First-principles data

We ran r2SCAN ΔSCF on r2SCAN+rVV10 geometries on a surface Ga atom (bonded to 4 O; 1.6 Å below the adsorbate-free surface's top heavy atom) beside the adsorbed product of the step O-ZnEt* + H2O → O-Zn(OH)* + C2H6 (earlier: ZnEt2 binds at O-H and loses Et as C2H6) on amorphous InGaZnO4 surface at a coverage of 6.9 OH per nm² (at a coverage of 0.86/nm²) (remark: its lab check passed, but had no case like this; one small patch, and a learned potential made the glass; the surface is metastable, as it has a lower form; its calibration, in a metal, may not carry over; the product may have lower forms) and found that its core-level Ga 2p3/2 binding energy (from the vacuum level of the adsorbate-free surface, calibrated to one measured line) is 1122.23 eV.